DFT results

compound, symmetry, case, method, remark, result
platinum sulfide (PtS2), "P63mc, No. 186", -, r²SCAN+rVV10, -, Hill shear modulus 30.59 GPa; Young's modulus (Voigt–Reuss–Hill average) 76.55 GPa; elastic tensor component C11 188.5 GPa; elastic tensor component C12 65.00 GPa; elastic tensor component C13 22.16 GPa
intermetallic MnFe2Co3, "C2/m, No. 12", -, MACE-MPA-0 (machine-learned potential), -, Hill shear modulus 69.35 GPa; Young's modulus (Voigt–Reuss–Hill average) 181.7 GPa; VRH Poisson's ratio 0.310; longitudinal acoustic velocity (polycrystalline average) 5.519 km/s; transverse elastic wave velocity in the polycrystal 2.894 km/s; Debye temperature from elastic constants 427.2 K
BeZn4S5, R3m, -, PET-OMat-S (machine-learned potential), -, Hill shear modulus 36.89 GPa; Young's modulus (Voigt–Reuss–Hill average) 94.81 GPa; elastic tensor component C11 127.0 GPa; elastic tensor component C12 48.34 GPa; elastic tensor component C13 41.08 GPa; elastic tensor component C33 146.9 GPa
tungsten cobalt germanide (WCoGe), "Pnma, No. 62", -, MACE-MPA-0 (machine-learned potential), -, Hill shear modulus 72.38 GPa; Young's modulus (Voigt–Reuss–Hill average) 197.2 GPa; VRH Poisson's ratio 0.362; longitudinal acoustic velocity (polycrystalline average) 5.048 km/s; transverse elastic wave velocity in the polycrystal 2.346 km/s; Debye temperature from elastic constants 332.2 K
Al6C3N2, "R-3m, No. 166", -, r2SCAN, -, Hill shear modulus 116.7 GPa; Young's modulus (Voigt–Reuss–Hill average) 287.2 GPa; elastic tensor component C11 340.6 GPa; elastic tensor component C12 128.3 GPa; elastic tensor component C13 60.41 GPa; elastic tensor component C33 417.9 GPa
potassium telluride (K2Te5), "C2/m, No. 12", -, PET-MAD-S 1.6 (machine-learned potential), -, Hill shear modulus 8.02 GPa; Young's modulus (Voigt–Reuss–Hill average) 20.85 GPa; VRH Poisson's ratio 0.299; longitudinal acoustic velocity (polycrystalline average) 2.493 km/s; transverse elastic wave velocity in the polycrystal 1.335 km/s; Debye temperature from elastic constants 132.3 K
intermetallic Mg2Pt2Ga, "Immm, No. 71", -, PET-MAD-S 1.6 (machine-learned potential), -, Hill shear modulus 49.54 GPa; Young's modulus (Voigt–Reuss–Hill average) 127.8 GPa; VRH Poisson's ratio 0.290; longitudinal acoustic velocity (polycrystalline average) 4.151 km/s; transverse elastic wave velocity in the polycrystal 2.257 km/s; Debye temperature from elastic constants 289.5 K
Ac2H2SeTe, "P-3m1, No. 164", at the lattice parameters of Ac2SeTeF2, SevenNet-l3i5 (machine-learned potential), -, Hill shear modulus 23.79 GPa; Young's modulus (Voigt–Reuss–Hill average) 59.28 GPa; elastic tensor component C11 69.64 GPa; elastic tensor component C12 21.43 GPa; elastic tensor component C13 19.16 GPa; elastic tensor component C33 92.95 GPa
CoNi12Au3, P4/mmm, on the lattice of CoNi12Cu3, PET-OMat-S (machine-learned potential), -, Hill shear modulus 106.8 GPa; Young's modulus (Voigt–Reuss–Hill average) 286.5 GPa; elastic tensor component C11 381.8 GPa; elastic tensor component C12 264.5 GPa; elastic tensor component C13 258.3 GPa; elastic tensor component C33 384.0 GPa
intermetallic Co2NiIrAl4, "Pmm2, No. 25", -, r2SCAN, doubtful, Hill shear modulus 116.2 GPa; Young's modulus (Voigt–Reuss–Hill average) 289.7 GPa; VRH Poisson's ratio 0.247; longitudinal acoustic velocity (polycrystalline average) 6.513 km/s; transverse elastic wave velocity in the polycrystal 3.775 km/s; Debye temperature from elastic constants 542.7 K
cadmium chromium tin oxide (CdCr2SnO6), "R3, No. 146", -, r2SCAN, -, Hill shear modulus 88.35 GPa; Young's modulus (Voigt–Reuss–Hill average) 229.7 GPa; elastic tensor component C11 341.8 GPa; elastic tensor component C12 163.5 GPa; elastic tensor component C13 126.9 GPa; elastic tensor component C33 243.4 GPa
tungsten ruthenium iron silicide (WRu3FeSi5), "P4mm, No. 99", -, MACE-MPA-0 (machine-learned potential), -, Hill shear modulus 92.65 GPa; Young's modulus (Voigt–Reuss–Hill average) 251.0 GPa; elastic tensor component C11 422.8 GPa; elastic tensor component C12 205.4 GPa; elastic tensor component C13 207.0 GPa; elastic tensor component C33 508.9 GPa